Simulation summary

* monoclinic Pt2FeAgO6 (C2/m, #12): r2SCAN+U formation energy per atom -0.83 eV/atom
* tetragonal PtBeS2 (P4_2/mmc, #131): r2SCAN volume per atom 16.6 A^3/atom
* orthorhombic InSCl(001) (Pbca, #61): r2SCAN valence band maximum below the vacuum level 8.11 eV
* CdSnP2 (P-4m2): r2SCAN+rVV10 formation energy per atom -0.14 eV/atom; vs expt.: CdSnP2 (I-42d): formation enthalpy = -89.8 kJ/mol
* triclinic HfAl10Tl8Cs2Ge9O40 (P1, #1): HSE06 computed VBM–CBM gap 4.84 eV
* trigonal SnMg2As2 (P-3m1, #164): r2SCAN+rVV10 D_calc 4.48 g/cc, decomposition energy (negative if stable) 98 meV per atom, crystal binding energy relative to isolated atoms 3.10 eV/atom
* trigonal MoTiS4 (P-3m1, #164), temperature: 300, bands: hse06: derived from Boltzmann transport at a constant relaxation time (r2SCAN's bands fitted to HSE06's, with spin-orbit coupling), and from Boltzmann transport with scattering in proportion to the density of states (r2SCAN's bands fitted to HSE06's, with spin-orbit coupling) zero-doping Seebeck coefficient α at 300 K on which the constant-τ and τ⁻¹ ∝ DOS models agree 0.0 μV K⁻¹
* hexagonal LuB3O6 (P6_3/mmc, #194): HSE06 low-frequency dielectric constant 4.7
* IrAl5As4Te2 (P42/mmc): r2SCAN formation energy per atom -0.42 eV/atom
* rhombohedral Ti5Mg3N8 (R-3m, #166): r2SCAN formation energy per atom -1.67 eV/atom
* cubic VTl3O4 (I-43m, #217): DD-r2SCANH with spin-orbit coupling offset of the lowest direct gap above the band gap computed with DD-r²SCANH 0.39 eV
* trigonal AlSi3C3N (P3m1, #156): HSE06 net spin moment 0.00 μB/atom
* orthorhombic Mg2LiK3Ge2O8 (Pca2_1, #29): r2SCAN+rVV10 net spin moment 0.00 μB/atom
* β-PbLi: r2SCAN net spin moment 0.00 μB/atom
* orthorhombic Bi2SnPbRbCs (P2_12_12_1, #19): r2SCAN D_calc 5.78 g/cc, decomposition energy (negative if stable) 28 meV per atom, crystal binding energy relative to isolated atoms 2.37 eV/atom
* monoclinic ZrTe2Se(001) (P2_1/m, #11): r2SCAN+D4 γ_surf 0.14 J/m^2
* KFeAlH6 (C2/m): HSE06 computed smallest valence-to-conduction band separation at the same k-point 4.08 eV
* monoclinic Cd3MgSb4 (Pc, #7): r2SCAN+rVV10 volume per atom 28.7 A^3/atom
* tetragonal AlHg2AgTe4 (I-42m, #121), temperature: 600, bands: hse06, carriers: holes, doping: 19: strained cells' stresses (r2SCAN+rVV10) input longitudinal modulus for the AMSET calculation 66 GPa
* monoclinic AlCuTeS (Cc, #9): r2SCAN elastic shear modulus 32 GPa, Young's modulus 84 GPa
* cubic Tl3AsS3(111) (P2_13, #198): r2SCAN+rVV10 γ_surf 0.35 J/m^2
* hexagonal VAuS2 (P6_3/mmc, #194): r2SCAN bulk elastic modulus 85 GPa
* HgIn2O2IBr2 (P-1): r2SCAN+rVV10 bulk elastic modulus 19 GPa
* Ca3Ti2O7 (Pnma): r2SCAN (remark: without LO-TO splitting) highest optical phonon frequency at Γ 809 cm⁻¹